DFT results

CsWBr6 (C2/c) by r2SCAN+U+rVV10 => E above hull 3 meV/atom, mass density 5.13 g/cm^3